Calculated properties

We ran PBEsol on atomic Zn on a single PtSe2 sheet (1T polytype, isolated adatom) (not reacted with the substrate) (remark: the same calculation in r2SCAN+rVV10 missed its lab check) and found that its energy required to remove the adatom from the surface to vacuum as a free atom is 0.37 eV.
We ran PBEsol on a single Pt adatom on hydroxylated monoclinic HfO2(-111), with 2.3 terminal OH and 2.3 bridging OH per nm² (not reacted with the substrate) (remark: the same calculation in r2SCAN+rVV10 missed its lab check; the program warned about an electronic state) and found that its energy required to remove the adatom from the surface to vacuum as a free atom is 4.16 eV.
We ran PBEsol on a lone Ti adatom on Mo(110) with 0.5 ML of O preadsorbed at threefold hollows in a (2×1) pattern (surface reaction allowed) (remark: the same calculation in r2SCAN+rVV10 missed its lab check; it reacts with the surface, and a lower structure may well be missing) and found that its energy required to remove the adatom from the surface to vacuum as a free atom is 5.90 eV.
When a single Re adatom on monolayer WS2 (unreacted with the surface) is calculated with rev-vdW-DF2 (remark: the same calculation in r2SCAN+rVV10 missed its lab check; the intact adatom is only metastable), the energy required to remove the adatom from the surface to vacuum as a free atom is 1.36 eV.
When a single niobium atom on the (111) face of aluminum (not reacted with the substrate) is calculated with r²SCAN+rVV10 (remark: this method missed its lab check), the energy required to remove the adatom from the surface to vacuum as a free atom is 3.65 eV.
When a single Fe adatom on bare NiSi(010), in the setting Pnma, whose b is the shortest axis (including any reaction with the surface) is calculated with r²SCAN+rVV10 (remark: this method missed its lab check; it reacts with the surface, and a lower structure may well be missing; the thin slab distorts; the surface is metastable, as it has a lower form), the energy required to remove the adatom from the surface to vacuum as a free atom is 4.73 eV.
We ran rev-vdW-DF2 on a single Ti adatom on β-Si3N4(10-10) with 4.5 NH2 and 4.5 NH per nm² (not reacted with the substrate) (remark: the same calculation in r2SCAN+rVV10 missed its lab check; may include a change of the surface itself) and found that its energy required to remove the adatom from the surface to vacuum as a free atom is 1.65 eV.
We ran HSE06+D3(BJ)//r²SCAN+rVV10 on a single Re adatom on bare Ge(100), with buckled dimers (p(2×2)) (including any reaction with the surface) (remark: the same calculation in r2SCAN+rVV10 missed its lab check; an atom lies within the surface; it reacts with the surface, and a lower structure may well be missing) and found that its energy required to remove the adatom from the surface to vacuum as a free atom is 5.72 eV.
When a single Zn adatom on Ir(111) (unreacted with the surface) is calculated with RPBE (remark: the same calculation in r2SCAN+rVV10 missed its lab check), the energy required to remove the adatom from the surface to vacuum as a free atom is 1.17 eV.
We ran rev-vdW-DF2 on a lone niobium adatom on monolayer MoSe2 (not reacted with the substrate) (remark: the same calculation in r2SCAN+rVV10 missed its lab check; the program warned about an electronic state) and found that its energy required to remove the adatom from the surface to vacuum as a free atom is 2.45 eV.
When a lone Ir adatom on W(110) with 0.5 ML of O preadsorbed at threefold hollows in a (2×1) pattern (surface reaction allowed) is calculated with RPBE (remark: the same calculation in r2SCAN+rVV10 missed its lab check; it reacts with the surface, and a lower structure may well be missing), the energy required to remove the adatom from the surface to vacuum as a free atom is 6.03 eV.
We ran HSE06+D3(BJ)//r²SCAN+rVV10 on a single Ir adatom on fluorinated α-Al2O3(0001), with 15.3 bridging F per nm² (not reacted with the substrate) (remark: the same calculation in r2SCAN+rVV10 missed its lab check) and found that its energy required to remove the adatom from the surface to vacuum as a free atom is 0.35 eV.